Computed values

Zr at the Σ19 (331)[1-10] symmetric tilt grain boundary in fcc Cu, one solute atom per 1.11 nm²
functional: DFT (PBEsol)
remark: only its sign in r2SCAN was checked against measurements
Rice-Wang change in the work of separation per solute atom (negative if embrittling) (solute at its most stable site on either fracture surface): 0.20 eV

Ga at the Σ5 (001) twist GB in bcc Mo, solute coverage of one atom per 0.99 nm²
functional: RPBE
remark: only its sign in r2SCAN was checked against measurements
Rice-Wang change in the work of separation per solute atom (negative if embrittling) (solute at its most stable site on either fracture surface): -1.05 eV

P at the coherent Cu(111)/bilayer h-BN interface, 1 solute per 0.66 nm², 1:1 surface unit cell match, twist angle 0°, BN strain 0.7% and 0.7%
functional: rev-vdW-DF2
remark: the same calculation in r2SCAN missed its lab check; an idealized interface, with no sites tried inside the BN; includes a transfer of charge that parted faces wouldn't have
Rice-Wang change in the work of separation per solute atom (negative if embrittling) (solute on the BN fracture surface): 4.27 eV

interstitial F at the coincidence interface of C54 TiSi2(001) with N-terminated wurtzite AlN(000-1), one solute per 0.79 nm² of interface, 4:9 surface-cell match, rotation angle 0.1°, AlN under 2.5% and 1.9% in-plane strain, a shortest, c longest
functional: DFT (PBEsol)
remark: the same calculation in r2SCAN missed its lab check; an idealized interface, with no sites tried inside the AlN; the fracture surfaces are metastable; a lower, rearranged form on a fracture surface isn't counted; the conductor would break within itself first
Rice-Wang change in the work of separation per solute atom (negative if embrittling) (solute on the TiSi2 fracture surface): -2.07 eV

zinc at the Σ9 (221)[11̄0] symmetric tilt grain boundary in fcc rhodium, solute coverage of one atom per 0.87 nm²
functional: RPBE
remark: only its sign in r2SCAN was checked against measurements
Rice-Wang change in the work of separation per solute atom (negative if embrittling) (solute at its most stable site on either fracture surface): -0.67 eV

Ta at the coincidence interface of Mo(110) with two sheets of graphene, one solute per 1.12 nm² of interface, 16:22 surface-cell match, rotation angle 6.2°, graphene under -0.1% and -2.6% in-plane strain
functional: r2SCAN+rVV10
remark: the same calculation in r2SCAN missed its lab check; an idealized interface, with no sites tried inside the graphene
Rice-Wang change in the work of separation per solute atom (negative if embrittling) (solute on the graphene fracture surface): 7.33 eV
change in the work of separation per area (solute on the graphene fracture surface): 1.05 J/m²

Ru at the coincidence interface between Rh(111) and bcc Ta(110), areal solute density 1/0.75 nm⁻², commensurate 6:5 surface cells, θ = 19.5°, ε(Ta) = -0.4%, -2.4%
functional: DFT (PBEsol)
remark: the same calculation in r2SCAN missed its lab check; an idealized interface, with no sites tried inside the Ta; the conductor would break within itself first
Rice-Wang change in the work of separation per solute atom (negative if embrittling) (solute on the Rh fracture surface): -0.15 eV

Ta at the coincidence interface of Cu(111) with Ta-terminated trigonal Ta2N(0001), 1 solute per 0.72 nm², 13:9 surface unit cell match, twist angle 13.9°, Ta₂N strain -1.2% and -1.2%
functional: RPBE
remark: the same calculation in r2SCAN missed its lab check; an idealized interface, with no sites tried inside the Ta2N; the conductor would break within itself first
Rice-Wang change in the work of separation per solute atom (negative if embrittling) (solute on the Ta2N fracture surface): 1.02 eV

F interstitial at the coincidence-lattice interface between RuAl(110) and Ti(0001), areal solute density 1/1.26 nm⁻², commensurate 10:18 surface cells, θ = 5.3°, ε(Ti) = -2.2%, -4.2%
functional: r2SCAN meta-GGA
remark: this method missed its lab check; an idealized interface, with no sites tried inside the Ti; a lower, rearranged form isn't counted; the conductor would break within itself first
Rice-Wang change in the work of separation per solute atom (negative if embrittling) (solute on the RuAl fracture surface): -0.43 eV
change in the work of separation per area (solute on the RuAl fracture surface): -0.05 J/m²

RhAl (CsCl prototype), Σ3 (112)[11̄0] symmetric tilt grain boundary, Zr on Rh site, solute coverage of one atom per 0.87 nm²
functional: RPBE
remark: not checked against measurements
Rice-Wang change in the work of separation per solute atom (negative if embrittling) (solute at its most stable site on either fracture surface): -1.17 eV

Co-for-Ti substitutional defect at the coincidence heterointerface between C54 TiSi₂(001) and Ta-terminated WC-type TaN(0001), one solute per 1.38 nm² of interface, 7:19 surface-cell match, rotation angle 4.2°, TaN under -1.2% and -1.8% in-plane strain, a shortest, c longest
functional: DFT (PBEsol)
remark: the same calculation in r2SCAN missed its lab check; an idealized interface, with no sites tried inside the TaN; may depend strongly on the coverage; the fracture surfaces are metastable; the conductor would break within itself first
Rice-Wang change in the work of separation per solute atom (negative if embrittling) (solute on the TiSi2 fracture surface): -0.63 eV

Mo at the coincidence-lattice interface between Ir(111) and Si-terminated 3C-SiC(111), 1 solute per 0.77 nm², 4:3 surface unit cell match, twist angle 30°, SiC strain 1.9% and 1.9%
functional: RPBE
remark: the same calculation in r2SCAN missed its lab check; an idealized interface, with no sites tried inside the SiC; the conductor would break within itself first
Rice-Wang change in the work of separation per solute atom (negative if embrittling) (solute on the Ir fracture surface): -0.26 eV

IrAl (CsCl prototype), Σ3 (111)[11̄0] symmetric tilt grain boundary, Ta on Al site, solute coverage of one atom per 0.62 nm²
functional: DFT (PBEsol)
remark: not checked against measurements; the fracture surfaces are metastable
Rice-Wang change in the work of separation per solute atom (negative if embrittling) (solute left where the cleavage finds it): 1.49 eV

Al at the Σ3 (112)[1-10] symmetric tilt grain boundary in bcc W, one solute atom per 0.74 nm²
functional: r2SCAN meta-GGA
remark: only its sign was checked against measurements
Rice-Wang change in the work of separation per solute atom (negative if embrittling) (solute at its most stable site on either fracture surface): -1.21 eV
change in the work of separation per area (solute at its most stable site on either fracture surface): -0.26 J/m²

interstitial O at the coincidence interface of Si-terminated CoSi2(111) with Si-terminated 3C-SiC(111), one solute atom per 1.10 nm², matched at 9:13 surface cells, rotated by 13.9°, SiC strained by 1.5% and 1.5%
functional: DFT (PBEsol)
remark: the same calculation in r2SCAN missed its lab check; an idealized interface, with no sites tried inside the SiC
Rice-Wang change in the work of separation per solute atom (negative if embrittling) (solute on the CoSi2 fracture surface): 0.20 eV

Mn substituted for W at the coincidence interface of tetragonal WSi₂(110) and the Si-terminated 3C-SiC(111) surface, 1 solute per 0.71 nm², 4:9 surface unit cell match, twist angle 0.2°, SiC strain -1.7% and -2.5%
functional: RPBE
remark: the same calculation in r2SCAN missed its lab check; an idealized interface, with no sites tried inside the SiC
Rice-Wang change in the work of separation per solute atom (negative if embrittling) (solute on the WSi2 fracture surface): -0.10 eV